DFT results

r2SCAN run on Cu in Fm-3m, under a constant hydrostatic tension of 2 GPa, in tension along [100], other stresses relaxed, stress and strain counted from the hydrostatic state finished: lowest phonon frequency (over a small supercell's wavevectors without the translations, negative if imaginary, at 10% tensile strain) = 2.13 THz
r2SCAN run on NiAl in Pm-3m, No. 221, under equibiaxial tensile strain in the (110) plane, relaxed along the normal finished: lowest phonon frequency (over a small supercell's wavevectors without the translations, negative if imaginary, at 10% biaxial strain) = 0.52 THz
r2SCAN run on ZnO in P63mc, No. 186, wurtzite-type, sheared along [-12-10] on (10-10) with the remaining stresses relaxed to zero finished: lowest phonon frequency (over a small supercell's wavevectors without the translations, negative if imaginary, at 21% shear strain) = 1.89 THz
r2SCAN run on Si in Fd-3m, No. 227, under uniaxial tension along [210], all other stress components relaxed finished: lowest phonon frequency (over a small supercell's wavevectors without the translations, negative if imaginary, at 20% tensile strain) = 3.62 THz
r2SCAN run on ZrB2 in P6/mmm, No. 191, AlB2 prototype, fully relaxed shear in the (10-10)[-12-10] slip system finished: lowest phonon frequency (over a small supercell's wavevectors without the translations, negative if imaginary, at 17.5% shear strain) = 4.09 THz
r2SCAN run on LiNbO3 in R3c, No. 161, LiNbO3-type, uniaxial compression along [0001], other stress components relaxed (remark: past the first instability in r2SCAN) finished: lowest phonon frequency (over a small supercell's wavevectors without the translations, negative if imaginary, at 18% compressive strain) = 3.69 THz, lowest phonon frequency (over a small supercell's wavevectors without the translations, negative if imaginary, at 20% compressive strain) = 3.07 THz, lowest phonon frequency (over a small supercell's wavevectors without the translations, negative if imaginary, at 22% compressive strain) = 2.19 THz, lowest phonon frequency (over a small supercell's wavevectors without the translations, negative if imaginary, at 28.5% compressive strain) = -3.54 THz
r2SCAN run on CoSi2 in Fm-3m, No. 225, CaF2-type, uniaxial tensile stress along [111] superimposed on a fixed hydrostatic pressure of 8 GPa, other stresses relaxed, stress and strain measured from the pressurized state (remark: the structure may change to another form before the highest stress) finished: lowest phonon frequency (over a small supercell's wavevectors without the translations, negative if imaginary, at 17.5% tensile strain) = 2.29 THz, lowest phonon frequency (over a small supercell's wavevectors without the translations, negative if imaginary, at 22.5% tensile strain) = 1.23 THz
r2SCAN run on MoSi2 in I4/mmm, No. 139, C11b phase, (110) equibiaxial tensile strain, relaxed along the plane normal finished: lowest phonon frequency (over a small supercell's wavevectors without the translations, negative if imaginary, at 8% biaxial strain) = 2.02 THz
r2SCAN run on InP in F-43m, No. 216, (111)[11-2] shear at a constant hydrostatic pressure of 8 GPa, other stress components relaxed, stress and strain relative to the hydrostatic state finished: lowest phonon frequency (over a small supercell's wavevectors without the translations, negative if imaginary, at 24.5% shear strain) = 1.28 THz
r2SCAN run on PtAl2 in Fm-3m, No. 225, CaF2 prototype, tensile axis ∥ [110], all other σij = 0 (remark: past the first instability in r2SCAN) finished: lowest phonon frequency (over a small supercell's wavevectors without the translations, negative if imaginary, at 20% tensile strain) = -1.80 THz
r2SCAN run on Al2O3 in R-3c, corundum-type structure, in biaxial tension in (10-10), equal strains in the plane, free along its normal (remark: past the first instability in r2SCAN) finished: lowest phonon frequency (over a small supercell's wavevectors without the translations, negative if imaginary, at 9.4% biaxial strain) = -2.58 THz
r2SCAN run on TaN in P-6m2, WC-type structure, in uniaxial strain normal to (0001), lateral lattice held (remark: past the first instability in r2SCAN) finished: lowest phonon frequency (over a small supercell's wavevectors without the translations, negative if imaginary, at 15% tensile strain) = -1.78 THz, lowest phonon frequency (over a small supercell's wavevectors without the translations, negative if imaginary, at 18% tensile strain) = -7.21 THz, lowest phonon frequency (over a small supercell's wavevectors without the translations, negative if imaginary, at 27% tensile strain) = -13.77 THz
r2SCAN run on AlN in P63mc, No. 186, wurtzite-type, sheared along [11-2-3] on (11-22) with the remaining stresses relaxed to zero finished: lowest phonon frequency (over a small supercell's wavevectors without the translations, negative if imaginary, at 12.2% shear strain) = 5.98 THz
r2SCAN run on MgO in Fm-3m, No. 225, under (001)[100] shear, all other stress components relaxed finished: lowest phonon frequency (over a small supercell's wavevectors without the translations, negative if imaginary, at 21% shear strain) = 3.83 THz
r2SCAN run on Ir in Fm-3m, under a constant hydrostatic tension of 2 GPa, in shear on (111) along [11-2], other stresses relaxed, stress and strain counted from the hydrostatic state (remark: past the first instability in r2SCAN) finished: lowest phonon frequency (over a small supercell's wavevectors without the translations, negative if imaginary, at 12.2% shear strain) = -1.39 THz
r2SCAN run on Ta in Im-3m, in biaxial tension in (110), equal strains in the plane, free along its normal (remark: past the first instability in r2SCAN) finished: lowest phonon frequency (over a small supercell's wavevectors without the translations, negative if imaginary, at 8% biaxial strain) = -0.69 THz, lowest phonon frequency (over a small supercell's wavevectors without the translations, negative if imaginary, at 12% biaxial strain) = -1.66 THz
r2SCAN run on RuAl in Pm-3m, No. 221, uniaxial strain ⊥ (111), zero transverse strain (remark: run without spin, though a magnetic state lies lower at the highest stress) finished: lowest phonon frequency (over a small supercell's wavevectors without the translations, negative if imaginary, at 12% tensile strain) = 2.30 THz, lowest phonon frequency (over a small supercell's wavevectors without the translations, negative if imaginary, at 15% tensile strain) = 1.88 THz
r2SCAN run on SiO2 in P3121, No. 152, α-quartz form, balanced biaxial tensile strain parallel to (11-20), with Poisson relaxation along the normal finished: lowest phonon frequency (over a small supercell's wavevectors without the translations, negative if imaginary, at 14% biaxial strain) = 2.21 THz, lowest phonon frequency (over a small supercell's wavevectors without the translations, negative if imaginary, at 22% biaxial strain) = 2.88 THz, lowest phonon frequency (over a small supercell's wavevectors without the translations, negative if imaginary, at 24% biaxial strain) = 2.97 THz
r2SCAN run on Al in Fm-3m, No. 225, (111)[11-2] shear at a constant hydrostatic pressure of 8 GPa, other stress components relaxed, stress and strain relative to the hydrostatic state (remark: past the first instability in r2SCAN) finished: lowest phonon frequency (over a small supercell's wavevectors without the translations, negative if imaginary, at 17.5% shear strain) = -1.76 THz
r2SCAN run on TiN in Fm-3m, in tension along [100], other stresses relaxed finished: lowest phonon frequency (over a small supercell's wavevectors without the translations, negative if imaginary, at 7.5% tensile strain) = 0.46 THz
r2SCAN run on LiTaO3 in R3c, No. 161, LiNbO3-type, uniaxial tension along [10-1-1], other stress components relaxed finished: lowest phonon frequency (over a small supercell's wavevectors without the translations, negative if imaginary, at 7.5% tensile strain) = 2.46 THz
r2SCAN run on NiSi in Pnma, No. 62, isostructural with MnP, axes chosen so that b < a < c, pulled parallel to [010], only the axial stress nonzero finished: lowest phonon frequency (over a small supercell's wavevectors without the translations, negative if imaginary, at 15.8% tensile strain) = 2.15 THz
r2SCAN run on C in Fd-3m, No. 227, uniaxial tension along [100] superimposed on a constant hydrostatic tensile stress of 2 GPa, other stress components relaxed, stress and strain relative to the hydrostatic state finished: lowest phonon frequency (over a small supercell's wavevectors without the translations, negative if imaginary, at 30% tensile strain) = 8.47 THz